{"compound": "PtSSe", "space_group": "P6̄m2", "system": "in the MoSSe lattice", "method": "WC", "theoretical band gap Eg [eV]": 0.00}
{"compound": "rhombohedral bismuth ferrite", "space_group": "R3c", "method": "HSE", "theoretical band gap Eg [eV]": 3.27}
{"compound": "ScSbTe₃", "system": "free-standing 2D crystal", "method": "r²SCAN", "theoretical band gap Eg [eV]": 0.61}
{"compound": "Ge₅Si₉", "space_group": "R3m", "method": "r²SCAN", "theoretical band gap Eg [eV]": 0.61}
{"compound": "YAl₂BN₄", "space_group": "Cm", "system": "at p = 6 GPa", "method": "AM05", "theoretical band gap Eg [eV]": 1.74}
{"compound": "AgBiOTe", "space_group": "P4/nmm", "system": "sheared by +3.38% between the [100] and [001] axes", "method": "GGA-PBE", "theoretical band gap Eg [eV]": 0.19}
{"compound": "trigonal magnesium arsenide", "method": "B3LYP", "theoretical band gap Eg [eV]": 2.02, "observed": "Mg3As2 (cubic, Ia-3): band gap = 2.6 eV"}
{"compound": "NaYAsBr", "space_group": "P4/mmm", "system": "-3% biaxial strain in the (001) plane", "method": "optB88-vdW", "theoretical band gap Eg [eV]": 0.00}
{"compound": "TaVO₅ (tantalum vanadium oxide)", "space_group": "I4mm", "method": "GGA-PBE", "theoretical band gap Eg [eV]": 0.17}
{"compound": "HfSn₃S₈ (hafnium tin sulfide)", "space_group": "R3̄m", "system": "[11̄00] axis strained uniaxially by -1.5%", "method": "HSE06@PBE", "theoretical band gap Eg [eV]": 1.46}
{"compound": "InZnBiS₄ (indium zinc bismuth sulfide)", "space_group": "I4̄", "system": "at p = 0.5 GPa", "method": "LDA", "theoretical band gap Eg [eV]": 0.69}
{"compound": "disilicon dinitride oxide", "space_group": "Cmc2₁", "system": "biaxial ε∥ = -0.8%, (001) plane", "method": "GGA-PBEsol", "theoretical band gap Eg [eV]": 5.05}
{"compound": "SrZrO2Te", "space_group": "P4/mmm", "method": "LDA", "theoretical band gap Eg [eV]": 1.51}
{"compound": "B₄N₃P", "space_group": "Cm", "system": "biaxial ε∥ = +0.75%, (001) plane", "method": "HSE06@PBE", "theoretical band gap Eg [eV]": 2.33}
{"compound": "Sr₂InNbO₆ (strontium indium niobium oxide)", "space_group": "Fm3̄m", "method": "PBE0", "theoretical band gap Eg [eV]": 6.08}
{"compound": "MnFeBr₆ (manganese iron bromide)", "space_group": "R3", "method": "LDA", "theoretical band gap Eg [eV]": 0.00}